Ba4CoNbO8 (Cmmm), at 300 K / r2SCAN+U / κ_L along a in a single 100 nm grain 3.1 W m-1 K-1 / κ_L along b in a single 100 nm grain 2.1 W m-1 K-1 / lattice thermal conductivity κ_L of an individual 100 nm crystallite along the c axis 3.0 W m-1 K-1
alpha-FeNaO2 (R-3m), T = 300 K / r2SCAN+U / κ_L along a in a single 100 nm grain 10 W m-1 K-1 / κ_L along b in a single 100 nm grain 10 W m-1 K-1 / lattice thermal conductivity κ_L of an individual 100 nm crystallite along the c axis 4.6 W m-1 K-1
CoSr3ON2 (P4/mmm), T = 300 K / r2SCAN / κ_L along a in a single 100 nm grain 3.8 W m-1 K-1 / κ_L along b in a single 100 nm grain 3.8 W m-1 K-1 / lattice thermal conductivity κ_L of an individual 100 nm crystallite along the c axis 4.2 W m-1 K-1
Ca3SeO6 (R-3), at 600 K / r2SCAN / κ_L along a in a single 100 nm grain 3.5 W m-1 K-1 / κ_L along b in a single 100 nm grain 3.5 W m-1 K-1 / lattice thermal conductivity κ_L of an individual 100 nm crystallite along the c axis 3.0 W m-1 K-1
Sr2LuRuO6 (P21/c), at 600 K / r2SCAN / κ_L along a in a single 100 nm grain 1.7 W m-1 K-1 / κ_L along b in a single 100 nm grain 1.6 W m-1 K-1 / lattice thermal conductivity κ_L of an individual 100 nm crystallite along the c axis 1.7 W m-1 K-1
AuAgBa4O6 (Cmcm), T = 300 K / r2SCAN / κ_L along a in a single 100 nm grain 2.2 W m-1 K-1 / κ_L along b in a single 100 nm grain 1.9 W m-1 K-1 / lattice thermal conductivity κ_L of an individual 100 nm crystallite along the c axis 1.7 W m-1 K-1
jeremejevite (Al6B5O15F3), T = 300 K / r2SCAN / κ_L along a in a single 100 nm grain 6.8 W m-1 K-1 / κ_L along b in a single 100 nm grain 6.8 W m-1 K-1 / lattice thermal conductivity κ_L of an individual 100 nm crystallite along the c axis 14 W m-1 K-1
Ta2O5 (Cmcm), T = 600 K / r2SCAN / κ_L along a in a single 100 nm grain 4.7 W m-1 K-1 / κ_L along b in a single 100 nm grain 1.8 W m-1 K-1 / lattice thermal conductivity κ_L of an individual 100 nm crystallite along the c axis 1.9 W m-1 K-1
FeCoCuF6 (P4_2nm), T = 300 K / r2SCAN+U / κ_L along a in a single 100 nm grain 2.7 W m-1 K-1 / κ_L along b in a single 100 nm grain 2.7 W m-1 K-1 / lattice thermal conductivity κ_L of an individual 100 nm crystallite along the c axis 2.5 W m-1 K-1
Mg2GeS4 (I-42m), T = 300 K / r2SCAN / κ_L along a in a single 100 nm grain 3.8 W m-1 K-1 / κ_L along b in a single 100 nm grain 3.8 W m-1 K-1 / lattice thermal conductivity κ_L of an individual 100 nm crystallite along the c axis 5.1 W m-1 K-1
ZrHfO4 (P2_1/c), T = 300 K / r2SCAN / κ_L along a in a single 100 nm grain 8.8 W m-1 K-1 / κ_L along b in a single 100 nm grain 7.9 W m-1 K-1 / lattice thermal conductivity κ_L of an individual 100 nm crystallite along the c axis 9.7 W m-1 K-1
HgMgS2 (Pna2_1), T = 300 K / r2SCAN / κ_L along a in a single 100 nm grain 0.72 W m-1 K-1 / κ_L along b in a single 100 nm grain 0.75 W m-1 K-1 / lattice thermal conductivity κ_L of an individual 100 nm crystallite along the c axis 0.77 W m-1 K-1
SrYAgTe2S (Cmcm), at 300 K / r2SCAN+rVV10 / κ_L along a in a single 100 nm grain 1.7 W m-1 K-1 / κ_L along b in a single 100 nm grain 0.93 W m-1 K-1 / lattice thermal conductivity κ_L of an individual 100 nm crystallite along the c axis 1.2 W m-1 K-1
WMoTe4 (P-6m2), at 600 K / r2SCAN+rVV10 / κ_L along a in a single 100 nm grain 7.8 W m-1 K-1 / κ_L along b in a single 100 nm grain 7.8 W m-1 K-1 / lattice thermal conductivity κ_L of an individual 100 nm crystallite along the c axis 0.37 W m-1 K-1
hexagonal Ce2O3, T = 300 K / r2SCAN+U / κ_L along a in a single 100 nm grain 3.1 W m-1 K-1 / κ_L along b in a single 100 nm grain 3.1 W m-1 K-1 / lattice thermal conductivity κ_L of an individual 100 nm crystallite along the c axis 2.9 W m-1 K-1
GaGeSe (R-3m), T = 600 K / r2SCAN+rVV10 / κ_L along a in a single 100 nm grain 6.0 W m-1 K-1 / κ_L along b in a single 100 nm grain 6.0 W m-1 K-1 / lattice thermal conductivity κ_L of an individual 100 nm crystallite along the c axis 0.51 W m-1 K-1
orthorhombic MnYO3, T = 300 K / r2SCAN+U / κ_L along a in a single 100 nm grain 3.6 W m-1 K-1 / κ_L along b in a single 100 nm grain 5.2 W m-1 K-1 / lattice thermal conductivity κ_L of an individual 100 nm crystallite along the c axis 4.1 W m-1 K-1
PrAlO3 (R-3c), at 600 K / r2SCAN / κ_L along a in a single 100 nm grain 3.8 W m-1 K-1 / κ_L along b in a single 100 nm grain 3.8 W m-1 K-1 / lattice thermal conductivity κ_L of an individual 100 nm crystallite along the c axis 5.0 W m-1 K-1
La2MgPtO6 (P21/c), at 600 K / r2SCAN / κ_L along a in a single 100 nm grain 2.2 W m-1 K-1 / κ_L along b in a single 100 nm grain 2.0 W m-1 K-1 / lattice thermal conductivity κ_L of an individual 100 nm crystallite along the c axis 2.2 W m-1 K-1
BiMnSbO6 (P-31c), at 300 K / r2SCAN+U / κ_L along a in a single 100 nm grain 4.7 W m-1 K-1 / κ_L along b in a single 100 nm grain 4.7 W m-1 K-1 / lattice thermal conductivity κ_L of an individual 100 nm crystallite along the c axis 3.4 W m-1 K-1
SrMoSbO6 (P-31c), at 600 K / r2SCAN+U / κ_L along a in a single 100 nm grain 1.9 W m-1 K-1 / κ_L along b in a single 100 nm grain 1.9 W m-1 K-1 / lattice thermal conductivity κ_L of an individual 100 nm crystallite along the c axis 1.1 W m-1 K-1
RuBiS (P2_1/c), T = 300 K / r2SCAN / κ_L along a in a single 100 nm grain 5.2 W m-1 K-1 / κ_L along b in a single 100 nm grain 5.4 W m-1 K-1 / lattice thermal conductivity κ_L of an individual 100 nm crystallite along the c axis 5.2 W m-1 K-1
In2Ag2GeS6 (Cc), T = 300 K / r2SCAN / κ_L along a in a single 100 nm grain 0.51 W m-1 K-1 / κ_L along b in a single 100 nm grain 0.39 W m-1 K-1 / lattice thermal conductivity κ_L of an individual 100 nm crystallite along the c axis 0.51 W m-1 K-1
Mg2CaSb2 (P-3m1), T = 600 K / r2SCAN+rVV10 / κ_L along a in a single 100 nm grain 2.1 W m-1 K-1 / κ_L along b in a single 100 nm grain 2.1 W m-1 K-1 / lattice thermal conductivity κ_L of an individual 100 nm crystallite along the c axis 1.7 W m-1 K-1